Calculated properties

| Formula | Space group | Case | Theory | Remark | Result |
|---|---|---|---|---|---|
| orthorhombic HfTiSi4 | F222, no. 22 | neutral Ti-on-Hf antisite, simulation box of 36 atoms | r²SCAN | - | density of states N(E) averaged over approximately EF ± 0.4 eV 0.334 states/eV per atom |
| rhombohedral WSTe | R3m, no. 160 | atomically thin sheet, 1L nanosheet | LDA | doubtful | conduction band minimum below the vacuum level 4.7 eV |
| MnNi5 | - | film with its surfaces parallel to the (10-10) planes, ~7 Å thick ({11-20} of the parent hexagonal lattice) | BLYP | - | density of states N(E) averaged over approximately EF ± 0.2 eV 1.569 states/eV per atom; spin polarization near EF -49.26 %; largest local magnetic moment (spin contribution) 3.078 μB |
| (11-20)-oriented trigonal Hf2NiCu3Al2 surface | P3m1, no. 156 | thickness t = 10.4 Å | GAM | - | calculated energy band gap 0.0 eV |
| monoclinic MgCdZnSe3 | Cm, no. 8 | neutral Se vacancy (next to 2 Cd, 1 Mg and 1 Zn), supercell size: 36 atoms, reference: pure elements | AM05 | doubtful: it includes the strain energy of another functional's geometry | E_f 2.9 eV |
| (1 0 0)-oriented monoclinic MgZn3O4 surface | C2/m, no. 12 | thickness t = 11.0 Å | PBEsol | - | conduction band minimum below the vacuum level 4.4 eV |
| hexagonal FrMnBr3 | P63/mmc, no. 194 | - | MS1 | not the ground state | largest local magnetic moment (spin contribution) 4.499 μB |
| rhombohedral ScCl | R-3m, no. 166 | atomically thin sheet, 3-layer | TM | - | density of states N(E) averaged over approximately EF ± 0.2 eV 1.733 states/eV per atom |
| W4MoS6Te4 | - | atomically thin sheet | HSE06 | doubtful | ionization potential 5.2 eV |
| tetragonal Ba2Al | I4/mmm, no. 139 | neutral Ba self-interstitial, simulation box of 27 atoms | PBEsol | - | density of states N(E) averaged over approximately EF ± 0.4 eV 0.940 states/eV per atom |
| Mg2Pt3Al | Cmmm | Cd substituting for Mg (site 3 of 3), 1 in 12 | HSE06 | - | density of states N(E) averaged over approximately EF ± 0.4 eV 0.178 states/eV per atom |
| Hf2TaS3Te3 | - | Te-site Sb (site 2 of 3) in a sheet, 1/9 substitution | HSE06 | - | density of states N(E) averaged over approximately EF ± 0.4 eV 0.295 states/eV per atom |